Calculated properties

| Crystal | Space group | System | Method | Result | experiment |
|---|---|---|---|---|---|
| Mg21Al2O24 | C2/m | - | r²SCAN | density 3.60 g/cm³; cohesive energy 5.33 eV/atom | - |
| Ba4Pt4CdZn2In | P222 | - | r²SCAN | density 8.81 g/cm³; energy above competing phases 71 meV/atom; cohesive energy 3.79 eV/atom; states at Fermi level 0.43 per eV per atom | - |
| RbAl9Ti2O18 | P-3m1 | - | r²SCAN | density 3.28 g/cm³; energy above competing phases 90 meV/atom; cohesive energy 6.29 eV/atom | - |
| AgSb4Te4F30 | I-4 | - | r2SCAN+rVV10 | density 4.05 g/cm³; energy above competing phases 96 meV/atom; cohesive energy 3.54 eV/atom | - |
| KAg | Pm-3m | - | r2SCAN+rVV10 | density 3.85 g/cm³; cohesive energy 1.85 eV/atom; states at Fermi level 0.159 per eV per atom | - |
| paracostibite (cobalt antimony sulfide) | - | - | r²SCAN | density 7.00 g/cm³; energy above competing phases -5 meV/atom; cohesive energy 3.75 eV/atom | density 7.1 g/cm³ (paracostibite, X-ray density from cell) |
| Lu4O2NH5 | P-42m | - | r²SCAN | density 9.08 g/cm³; energy above competing phases 58 meV/atom; cohesive energy 5.04 eV/atom | - |
| KNaSi10O21 | P2/c | - | r2SCAN+rVV10 | density 2.52 g/cm³; cohesive energy 6.27 eV/atom | - |
| KAg15Cd8Si8Se24S8 | P1 | ISPIN = 1 | HSEsol | density 5.26 g/cm³ | - |
| rock-salt YN | Fm-3m | - | r²SCAN | density 5.83 g/cm³; cohesive energy 6.41 eV/atom | density 5.89 g/cm³ (X-ray density), cohesive energy 1197 kJ/mol (heats of formation) |
| Zr5CN4 | I4/m | - | r²SCAN | density 7.10 g/cm³; energy above competing phases 3 meV/atom; cohesive energy 7.30 eV/atom; states at Fermi level 0.31 per eV per atom | - |
| Na3Mg2Zr8Cd3N4 | P-6m2 | - | r²SCAN | density 5.15 g/cm³; energy above competing phases 41 meV/atom; cohesive energy 4.55 eV/atom; states at Fermi level 0.37 per eV per atom | - |
| Li2Ni2Ga2Al | R-3m | - | r²SCAN | density 5.63 g/cm³; energy above competing phases 18 meV/atom; cohesive energy 3.55 eV/atom; states at Fermi level 0.30 per eV per atom | - |
| TiFeNi4Al2 | P4/mmm | - | r²SCAN | density 6.75 g/cm³; energy above competing phases 52 meV/atom; cohesive energy 4.87 eV/atom; states at Fermi level 0.62 per eV per atom | - |
| HgSiSe3 | Pnma | - | r²SCAN | density 5.46 g/cm³; energy above competing phases 38 meV/atom; cohesive energy 2.93 eV/atom | - |
| ZnBePN3 | Pna2_1 | - | r²SCAN | density 4.49 g/cm³; cohesive energy 4.66 eV/atom | - |
| PdTi39N40 | I4/m | - | r²SCAN | density 5.51 g/cm³; cohesive energy 6.59 eV/atom; states at Fermi level 0.40 per eV per atom | - |
| Ti2Fe4GeSi | P4/mmm | - | GGA-PBEsol | density 7.65 g/cm³; energy above competing phases 2 meV/atom | - |
| TlAl3N4 | Pmn21 | - | r²SCAN | density 5.99 g/cm³; cohesive energy 4.97 eV/atom | - |
| bismuth oxyfluoride | Pbcm | - | r2SCAN+D4 | density 9.30 g/cm³; energy above competing phases -29 meV/atom | BiOF (E0_1 type, P4/nmm): density 9.1 g/cm³ |
| Hf5Re24 | I-43m | - | r²SCAN | density 19.42 g/cm³; energy above competing phases -60 meV/atom; cohesive energy 7.63 eV/atom; states at Fermi level 0.78 per eV per atom | - |
| WRe3ON7H4 | Pm | ISPIN = 1 | r2SCAN+rVV10 | density 9.90 g/cm³; cohesive energy 5.35 eV/atom | - |
| Ba6Mg2CrTaMo2O18 | Immm | - | r2SCAN+U | density 6.63 g/cm³; energy above competing phases 9 meV/atom | - |
| GaTi3O8 | C2/m | - | r2SCAN+U | density 4.52 g/cm³; energy above competing phases 107 meV/atom; states at Fermi level 0.34 per eV per atom | - |
| lithium vanadyl phosphate | P-1 | - | r2SCAN+U | density 3.31 g/cm³; energy above competing phases 11 meV/atom | - |
| Al2SeO6 | P4_2/mnm | - | r²SCAN | density 4.76 g/cm³; energy above competing phases 34 meV/atom; cohesive energy 5.06 eV/atom | - |
| Na3Mg2NbO6 | C2/m | - | GGA-PBEsol | density 3.87 g/cm³; energy above competing phases 19 meV/atom | - |
| Hf2ZrGe3Sb2Te | P4/nmm | - | r2SCAN+rVV10 | density 9.19 g/cm³; energy above competing phases 17 meV/atom; cohesive energy 5.07 eV/atom; states at Fermi level 0.33 per eV per atom | - |
| Ba2Zr6N9 | P-31m | - | GGA-PBEsol | density 6.31 g/cm³; energy above competing phases -6 meV/atom; states at Fermi level 0.14 per eV per atom | - |
| full-Heusler ScAu2Al | - | - | DFT-LDA | density 11.54 g/cm³; energy above competing phases 8 meV/atom; states at Fermi level 0.46 per eV per atom | - |
| MgIrSn | Fddd | - | r²SCAN | density 9.54 g/cm³; energy above competing phases 51 meV/atom; cohesive energy 4.39 eV/atom; states at Fermi level 0.31 per eV per atom | - |
| cesium tetrathioantimonate | Pnma | - | r2SCAN+rVV10 | density 3.76 g/cm³; energy above competing phases -69 meV/atom; cohesive energy 3.30 eV/atom | - |